DFT results

| formula | space group | case | method | result |
|---|---|---|---|---|
| NiCuAl | Cm | uniaxial strain ε = +1.2% along [001] | PBE | longest distance from Ni to its first shell of neighbours 2.745 Å; mean transverse strain -0.459 % |
| Ni3Al4 | C2/m | -1.2% biaxial strain in the (100) plane | PBEsol | longest distance from Ni to its first shell of neighbours 2.490 Å; strain normal to the (100) plane 1.693 % |
| NiCu | C2/m | uniaxial strain ε = -2.4% along [010] | LDA | longest distance from Ni to its first shell of neighbours 2.483 Å; mean transverse strain 0.777 % |
| Ni3Sn2Bi2 | Cm | uniaxial strain ε = +1% along [100] | PBEsol | longest distance from Ni to its first shell of neighbours 2.914 Å; mean transverse strain -0.265 % |
| Ni4GeSi3 | Pm | (001) plane strained biaxially by +1.5% | PBE | longest distance from Ni to its first shell of neighbours 2.860 Å; strain normal to the (001) plane -1.381 % |
| Mn2CoNi | Pmmm | at 4 GPa | PBE | longest distance from Ni to its first shell of neighbours 2.504 Å; change in volume -2.261 % |
| TiNiGe | Pnma | - | PBEsol | longest distance from Ni to its first shell of neighbours 2.957 Å |
| Hf2CoNi3Si4 | C222 | (100) plane strained biaxially by -0.75% | PBE | longest distance from Ni to its first shell of neighbours 2.262 Å; strain normal to the (100) plane 0.651 % |